First-principles data

Fe$_3$Al$_3$Ge$_2$ in P$\bar{1}$, (1 0 $\bar{1}$)-oriented surface / r2SCAN meta-GGA / surface energy γ 1.2 J m-2
Lu$_7$Y$_8$MnO$_{16}$(O$_2$)$_8$ in P1, (0 1 2)-oriented surface / r2SCAN meta-GGA / surface energy γ 1.0 J m-2
Ho$_2$TeSe$_2$ in Fddd, (1 0 0)-oriented surface / r2SCAN+rVV10 / surface energy γ 0.6 J m-2
MgSnO$_3$ in R32, (10$\bar{1}$4)-oriented surface / r2SCAN meta-GGA / surface energy γ 1.8 J m-2
NdPdSb in P6$_3$/mmc, (10$\bar{1}$3)-oriented surface / r2SCAN meta-GGA / surface energy γ 1.0 J m-2
Nb$_6$Cr$_7$ in R$\bar{3}$m, (10$\bar{1}$1)-oriented surface, spin-restricted / DFT (PBEsol) / surface energy γ 3.2 J m-2
Ba$_2$Ge$_2$Se$_5$ in Pnma, (1 0 0)-oriented surface / r2SCAN+rVV10 / surface energy γ 0.4 J m-2
La$_3$Zn$_{11}$ in Immm, (0 1 0)-oriented surface / r2SCAN+rVV10 / surface energy γ 1.3 J m-2
CoBe in Pm-3m, (210) surface / r2SCAN meta-GGA / surface energy γ 2.6 J m-2
La$_3$Au$_3$Sb$_4$ in I$\bar{4}$3d, (3 2 1)-oriented surface / r2SCAN meta-GGA (remark: may be polar) / surface energy γ 0.9 J m-2
Sr$_2$Ca(PO$_4$)$_2$ in R$\bar{3}$m, (10$\bar{1}$1)-oriented surface / r2SCAN meta-GGA / surface energy γ 0.7 J m-2
Y5AuTe4 in I4/m, (100) surface / r2SCAN+rVV10 / surface energy γ 0.9 J m-2
Zr$_3$C$_2$H in P$\bar{3}$m1, (0001)-oriented surface / DFT-LDA / surface energy γ 1.3 J m-2
BaSr$_3$Hf$_4$O$_{12}$ in Pm, (0 1 0)-oriented surface / r2SCAN meta-GGA / surface energy γ 1.2 J m-2
Ag2ZnSiO4 in Pc, (010) surface / r2SCAN meta-GGA / surface energy γ 0.6 J m-2
HfZr in P-6m2, (11-21) surface / DFT-LDA / surface energy γ 2.1 J m-2